DD-PBE0 on HSE06 geometries gives Cu on Zn's site next to S on O's site in wurtzite ZnO (P63mc) (charge 0, spin 1/2, about Cs symmetry, nucleus: Zn with 3 O at 1.96 Å and 1 S at 2.25 Å, 3.66 Å from the atom with the most spin, mean of 2 alike) a ⁶⁷Zn quadrupolar coupling constant CQ of 8.23 MHz and a Voronoi spin population of the atom of 0.002 electrons.